Calculated properties

wurtzite AlN (P63mc), Ca on Al's site next to Ca on Al's site, charge +1, spin 3/2, about C1 symmetry | r2SCAN on HSE06 geometries (remark: the ground state is unsure) | spin population summed over all Al atoms -0.01 electrons | spin population summed over all Ca atoms 0.14 electrons | spin population summed over all N atoms 2.87 electrons